With rev-vdW-DF2 with spin-orbit coupling, we obtain for single-layer PtS2 stacked on polar single-layer Ga2Te3 with the α-In2Se3 structure (2×2 over √3×√3 cells with 30° rotation, polar layer strained, change upon polarization switching from away from PtS2 to toward PtS2) (remark: not checked against measurements; rough, as the gap is nearly or fully closed) a change in the average electrostatic potential at the PtS2 atoms relative to that at the polar-layer atoms of 0.530 V.